DFT results

Task: estimate the BLYP result for Ti<sub>6</sub>C<sub>3</sub>SO (C2).
Answer: D(E) averaged from about 0.4 eV below to about 0.4 eV above E<sub>F</sub> 0.509 states/eV per atom and mixing enthalpy with respect to C2/m Ti<sub>6</sub>C<sub>3</sub>O<sub>2</sub> and C2/m Ti<sub>6</sub>C<sub>3</sub>S<sub>2</sub> 59.02 meV atom⁻¹